Crystal; Symmetry; System; Theory; Remark; Result
amorphous SiO2 with 4.1 OH per nm², carrying the product of O-H* + Mo(C6H6)2 → O-Mo(C6H6)(C6H6·H)*; -; reaction Mo(C6H6)(C6H6·H)* + H2 → Mo(C6H6·H)(H2)* + C6H6 (with further changes of bonds, with the co-reactant's H-H bond parted), 1.45 nm² slab cell, gas phase at 10 Pa; transition-state theory on ωB97M-V//r²SCAN+rVV10; "not checked against measurements; a lower path may exist; from a constrained structure, not a true saddle; one patch of a glass that a learned potential made; the precursor's own reaction is doubtful; the slab has a lower form; with estimated vibrations"; log10[k(250 °C)/s⁻¹] for the adsorbed precursor state reacting -0.5
gaseous OsS3⁻; -; doublet, anion of: osmium trisulfide; ωB97X-D3(BJ); -; "harmonic vibrational frequency of mode 1 of 6 (ascending order) 99 cm-1; harmonic vibrational frequency of mode 2 of 6 (ascending order) 105 cm-1; harmonic vibrational frequency of mode 3 of 6 (ascending order) 168 cm-1; harmonic vibrational frequency of mode 4 of 6 (ascending order) 475 cm-1; harmonic vibrational frequency of mode 5 of 6 (ascending order) 537 cm-1; harmonic vibrational frequency of mode 6 of 6 (ascending order) 555 cm-1"
H2S on clean Ir(111); -; coverage 0.98 per nm², reacted: split into S (on Ir) and 2 × H (on Ir), 2 S-H bonds opened; vdW-DF2; "the same calculation in r2SCAN+rVV10 missed its lab check; other products may be lower"; reactive adsorption energy E_ads vs. gas-phase adsorbate (more negative = stronger binding) -1.71 eV
oxygen atom at a regular site near the amorphous HfO2/amorphous In2O3 interface; -; 5.5 Å into the amorphous HfO2 from interface 2, total charge +1, reaction: O-H → H on another O, sought towards the channel's middle; HSE06 + transition-state theory with a kT/h prefactor; "one path at one site in one model; the reactants have a lower arrangement; not checked against measurements"; "common logarithm of the forward rate coefficient in s⁻¹, with zero-point correction, at 125 °C 10.7; common logarithm of the forward rate coefficient in s⁻¹, with zero-point correction, at 400 °C 11.8"
InGaZnO4 (amorphous, low density, 5.53 g/cm³); -; "Ga atom (bonded to 4 O; 3.85 Å from the defect) (the higher in coupling of 2 such) at interstitial H (charge -1; as a hydroxyl; nearest metals Ga at 2.4 Å, Ga at 2.5 Å, Zn at 2.5 Å, Zn at 2.7 Å and In at 2.9 Å)"; LAK on r²SCAN geometries; "such values missed their lab check; a learned potential made the glass; metals trap two of the electrons, and in HSE06 such forms are almost never as stable as charge +1; includes a lasting rearrangement of the glass"; nuclear quadrupole coupling constant C_Q of ⁷¹Ga 13.9 MHz
non-crystalline In–Ga–Zn oxide with [In]:[Ga]:[Zn] = 1:1:4; -; "O atom (bonded to 1 In and 3 Zn; 3.40 Å from the defect) at interstitial H (charge +1; as a hydroxyl; nearest metals Zn at 2.4 Å, Ga at 2.5 Å, Zn at 2.7 Å, Zn at 2.7 Å and Zn at 2.7 Å)"; r²SCAN; "such values missed their lab check; a learned potential made the glass; includes a lasting rearrangement of the glass"; "¹⁷O NMR quadrupolar coupling parameter C_Q 3.44 MHz; asymmetry ηQ of the quadrupole coupling tensor 0.44"
ion-pair production in the gas phase (e + ReO2H → Re(O)H⁺ + O⁻ + e); -; -; ωB97M-V//ωB97X-D3(BJ); "not checked against measurements; a ground state's spin is unsure"; 0 K thermochemical threshold energy 13.74 eV
gaseous TiCpCl; -; name: chloro(cyclopentadienyl)titanium; ωB97M-V//ωB97X-D3(BJ); "not checked against measurements; a ground state's spin is unsure"; "EA_ad 0.47 eV; negative-ion vertical detachment energy 0.49 eV"
zero-bias junction of w-Al0.75Sc0.25N(0001) with Si-terminated NiSi2(111) on both sides; -; 8 cation planes thick, ordered alloy with zigzag chains of the rarer cation, fluorite-type NiSi2 strained to fit the film, abrupt single-domain model, at the interface that the polarization points toward; r²SCAN+rVV10; not checked against measurements; "d_int (last cation plane of the film to first plane of the electrode) 2.38 angstrom; corrugation of the electrode plane nearest the film 0.02 angstrom; areal Bader charge density of the nearer half of the electrode -4.38 e/nm²; mean QTAIM charge of the outermost N atoms in the film -2.26 e; max. height of film N above the film's terminating cation layer -0.49 angstrom"
β-Si3N4; P63/m; C on Si's site next to Hf on Si's site, charge 0, C1 but nearly Cs symmetry, atom: the defect's C, with 3 N as neighbours; r²SCAN; -; "maximum eigenvalue of the atom's 3×3 on-site Hessian block (all other atoms frozen) 54.9 eV/Å²; intermediate principal value of the onsite force-constant tensor Φii (all other atoms clamped) 43.9 eV/Å²; self-force constant along the softest principal axis with the rest of the lattice frozen 17.3 eV/Å²"
Mo3Si; No. 223; point defect Ge(Si); r²SCAN; not checked against measurements; "E_f − E_f,min for Ge sites, Mo-rich limit bounded by zero native defect formation energy 0.00 eV; E_f − E_f,min for Ge sites, Si-rich limit bounded by zero native defect formation energy 0.00 eV; formation energy relative to the most stable Ge site, at the midpoint of the chemical potential range 0.00 eV"
Cl-substituted a-HfO2, 6.7 of the initial 6.7 OH per nm² exchanged for Cl; -; simulation cell with a 1.20 nm² cross-section parallel to the surface; r²SCAN+rVV10; "a rebuilt layer, which a real surface needn't reach; one patch of a glass that a learned potential made"; "highest occupied state of the slab relative to the vacuum level -7.89 eV; CBM of the slab vs. vacuum -3.67 eV"
amorphous In-Ga-Zn oxide (In:Ga:Zn = 4:2:3); -; "O atom (bonded to 1 In, 1 Ga and 1 Zn; 3.57 Å from the defect) at an O vacancy (charge +2; the missing O was bonded to 1 In, 1 Ga and 1 Zn; nearest metals Zn at 2.2 Å, In at 2.2 Å, Ga at 2.3 Å, Zn at 3.3 Å and In at 3.4 Å)"; r²SCAN; "such values missed their lab check; a learned potential made the glass"; "¹⁷O NMR quadrupolar coupling parameter C_Q 2.73 MHz; asymmetry ηQ of the quadrupole coupling tensor 0.68"
Al in place of one Si atom in the top plane of the Si/Ti-terminated C54-TiSi2(131) surface; -; axes a < b < c; BEEF-vdW on rescaled rev-vdW-DF2 geometries; the same calculation in rev-vdW-DF2 missed its lab check on pure metals; "substitution energy of Al for Si relative to bulk Al and bulk Si 0.31 eV; solute segregation energy (zero at the corresponding site 4.6 Å deep, negative where this site is more stable) -0.09 eV"
SiCl4 adsorbed on hydroxylated α-Al2O3(0001), with 15.3 bridging OH per nm²; -; coverage 0.73 per nm², intact; r²SCAN+rVV10; -; "minimum H-bond length, surface O-H···Cl (H···acceptor distance) 2.55 angstrom; maximum change in Si–Cl bond length upon adsorption 0.007 angstrom"
gas-phase reaction Hf(iBu)(NMe2)3 → HfH(NMe2)3 + Me2C=CH2; -; -; ωB97M(2)//PBE0-D3(BJ); not checked against measurements; ΔH(298 K) of reaction 103.7 kJ/mol